LAK on r²SCAN geometries run on Ta-doped β-Ga₂O₃ (C2/m, 2.5% of Ga sites substituted, 9.5×10²⁰ cm⁻³), r2SCAN cell dimensions of the dopant-free crystal, periodic neutral dopants on 6-coordinate sites with O ligands, spin-orbit effects excluded (remark: the same calculation in HSE06 missed its lab check) finished: optical effective mass along a (undoped host with as many electrons in rigid bands) = 0.436 m_e, optical effective mass along b (undoped host with as many electrons in rigid bands) = 0.425 m_e, optical effective mass normal to a and b (undoped host with as many electrons in rigid bands) = 0.419 m_e
HSE06 on r²SCAN geometries run on Cl-doped β-Ga₂O₃ (C2/m, 1.67% of O sites substituted, 9.5×10²⁰ cm⁻³), periodic array of neutral dopants, site beside 3 Ga (1 of them tetrahedral), at the undoped r2SCAN lattice, no spin-orbit coupling (remark: this method missed its lab check) finished: optical effective mass along a (undoped host with as many electrons in rigid bands) = 0.424 m_e, optical effective mass along b (undoped host with as many electrons in rigid bands) = 0.410 m_e, optical effective mass normal to a and b (undoped host with as many electrons in rigid bands) = 0.405 m_e